{"compound": "ordered Al2.5In0.5NP2", "space_group": "Pm", "method": "r²SCAN", "energy of mixing from In3NP2 and Al3NP2 in the Pm structure [meV/atom]": 15.81}